Simulation summary

GeInSbS4 (space group R3m)
functional: r2SCAN+rVV10
computed energy band gap: 0.27 eV

CuPt-ordered In2PAs (space group R3m)
functional: PBEsol+D3(BJ)
computed energy band gap: 0.15 eV

rhombohedral PbSi4C5 (space group R3m, #160), -1.2% equibiaxial strain in (0001)
functional: mBJ
computed energy band gap: 0.41 eV

rhombohedral ScAlO3 (space group R-3, #148)
functional: hybrid DFT (HSE06)
computed energy band gap: 6.52 eV

B2 IrAl, -1% axial strain in the [111] direction
functional: DFT (LDA)
computed energy band gap: 0.00 eV

GaAlAs2 (space group R3m)
functional: HSEsol
computed energy band gap: 1.81 eV

rhombohedral VNiF (space group R3m, #160), -1.5% equibiaxial strain in (0001)
functional: DFT-PBE
computed energy band gap: 0.00 eV

rhombohedral Al2PAs (space group R3m, #160), at 0.5 gigapascals
functional: WC
computed energy band gap: 1.32 eV